Simulation summary

Formula  Theory  Defect formation energy relative to the atom in c-Si [eV]
Si hopping along Si⁰-Si¹⁺-O at a Si(110)/SiO2 interface, model B (entry 30: Si-Si 2.34 Å, Si-O-Si 133°)  HSE  3.47